Calculated properties

PdAsSe (P213)
functional: r2SCAN+rVV10
average C_abs/V of a small sphere in water (λ = 700–1350 nm): 7.2 μm² per μm³
average C_abs/V of a small sphere in water (λ = 400–700 nm): 12.6 μm² per μm³

HgTaS2 (Aem2), wavelength: 1100, thickness: 10
functional: r2SCAN
red–green coordinate a*: 2
b* (yellowness/blueness): -5
CIELAB chroma C*_ab: 6
fraction of incident solar radiation absorbed by a flat surface: 62 %
visible light transmission (VLT) at 10 nm film thickness: 68 %
width of the hyperbolic energy window: 0.83 eV

TlInCl2 (P21/m)
functional: G0W0@r2SCAN, before the exciton
calculated E_g (G0W0, no excitonic correction): 2.95 eV

Ag2SeO4 (Fddd)
functional: HSE06
calculated smallest direct gap: 2.54 eV
ρ: 5.55 g cm⁻³
energy relative to competing phases: -67 meV atom⁻¹